Calculated properties

Crystal, System, Functional, Remark, ΔEf (charge 0) [eV], ΔEf (charge -2) [eV]
O_i in a-In-Ga-Zn-O (In:Ga:Zn = 2:1:1), "site forming a peroxide in charge state 0, one O bonded to Ga (2.09 Å) and In (2.29 Å), the other to two In (2.18 and 2.19 Å), Fermi level at the CBM, relative to ½O2", r2SCAN, "a learned potential made the glass; not checked against measurements, and a related check on crystals missed; one site in one model", 0.63, -0.56